NaCu6Rh9O18 (space group P31m), species: O2 | r²SCAN | mean energy to give off all its O2: 3.40 eV per molecule | mass that it can give off as O2: 17.8 %